Relaxed structures from a DFT study of Hf on La's site next to Hf on La's site in La2O3 (P-3m1); on the O site with 4 La at 2.37 to 2.45 Å

They can include metastable forms, forms that only their symmetry keeps from distorting, and reference structures, such as a clean host or a free molecule. Many lattices were held, and may come from another functional. Learned potentials proposed many of the starting structures, and made any amorphous part.

A supercell with the defect (2 Hf, 46 La and 72 O atoms), relaxed in r2SCAN:
120
Lattice="0 13.6321 0 11.8057 -6.816 0 0 -6.816 -12.254" pbc="T T T"
O 9.746 -3.485 -12.247
O 0.036 0.082 -12.241
O 7.973 -6.955 -12.108
O 7.77 -0.019 -12.119
O 3.921 0.16 -12.139
O 6.017 3.355 -12.128
La 9.916 -7.921 -10.768
La 7.847 -4.654 -10.778
La 11.752 -4.474 -10.77
La 9.668 -1.186 -10.781
La 5.857 -1.135 -10.776
La 6.057 -8.084 -10.669
La 3.92 -4.601 -10.692
La 0.026 -4.545 -10.709
La 1.994 -0.949 -10.74
La 7.839 2.178 -10.677
La 3.991 2.301 -10.714
La 1.97 5.75 -10.726
O 0.111 -2.262 -10.152
O 3.85 -2.297 -10.18
O 11.739 -2.173 -10.204
O 5.874 -5.83 -10.09
O 9.858 -5.67 -10.081
O 7.807 -2.374 -10.146
O 9.851 1.105 -10.107
O 1.952 1.288 -10.119
O 3.964 4.612 -10.115
O 8.016 -9.177 -10.029
O 5.887 1.116 -9.99
O 1.954 -5.632 -9.943
O 5.919 -1.206 -8.396
O 11.769 -11.343 -8.255
O 9.919 -7.927 -8.344
O 7.829 -4.616 -8.324
O 11.794 -4.489 -8.328
O 9.696 -1.114 -8.345
O 1.99 -0.993 -8.322
O 3.924 2.288 -8.263
O 1.959 5.737 -8.345
O 3.994 -4.626 -8.23
O 5.982 5.541 -8.18
O 7.837 2.246 -8.131
La 3.921 -2.29 -7.684
La 7.827 -2.348 -7.659
La 11.759 -2.198 -7.691
La 5.927 -5.785 -7.596
La 9.853 -5.655 -7.633
La 0.071 -2.24 -7.65
La 5.833 1.021 -7.552
La 9.834 1.119 -7.611
La 1.951 1.249 -7.58
La 3.85 4.556 -7.59
La 8.055 4.55 -7.597
La 1.955 7.976 -7.593
O 1.699 3.77 -6.297
O 9.796 -3.394 -6.157
O 1.97 -3.331 -6.2
O 4.176 -0.426 -6.244
O 8.029 -6.815 -6.135
O 11.737 -0.014 -6.141
O 0.011 0.053 -6.123
O 9.952 3.552 -6.144
O 3.923 6.701 -6.069
O 5.945 -3.467 -6.041
O 7.768 -0.08 -6.014
O 5.51 3.153 -5.804
O 2.445 1.415 -4.904
La 2.088 -0.987 -4.719
La 0.165 2.307 -4.708
La 9.885 -7.912 -4.596
La 3.976 -4.565 -4.596
La 7.908 -4.586 -4.584
La 5.899 -1.247 -4.607
La 9.802 -1.139 -4.596
La 11.784 2.358 -4.616
La 1.894 5.693 -4.634
La 7.71 2.221 -4.511
La 5.821 5.529 -4.495
Hf 4.18 2.395 -4.364
O 5.648 1.007 -3.986
O 9.82 1.175 -3.99
O 3.713 4.365 -4.001
O 7.932 4.54 -3.999
O 1.958 7.993 -3.979
O 9.959 -5.615 -3.929
O 3.861 -2.299 -3.891
O 7.897 -2.325 -3.87
O 11.767 -2.307 -3.903
O 0.105 -2.184 -3.943
O 5.917 7.878 -3.949
O 3.523 2.022 -2.37
O 1.984 -0.7 -2.32
O 0.386 2.09 -2.329
O 0.02 9.175 -2.179
O 7.935 -4.597 -2.129
O 9.885 -1.146 -2.139
O 7.862 2.093 -2.129
O 1.991 5.67 -2.087
O 5.806 5.714 -2.086
O 9.833 5.696 -2.067
O 3.959 9.132 -2.148
O 5.88 -1.155 -2.041
La 9.981 -5.629 -1.566
La 5.731 1.203 -1.56
La 3.939 4.332 -1.56
La 7.765 4.422 -1.567
La 0.088 11.465 -1.573
La 7.901 -2.286 -1.475
La 3.842 -2.193 -1.541
La 9.89 1.141 -1.523
La 0.043 4.466 -1.542
La 1.985 7.974 -1.528
La 5.918 7.954 -1.487
Hf 1.952 1.148 -1.294
O 10.059 -3.493 -0.157
O 1.963 10.461 -0.166
O 0.362 0.249 -0.148
O 3.525 0.255 -0.114
O 1.994 2.946 -0.142
O 5.782 3.265 -0.058
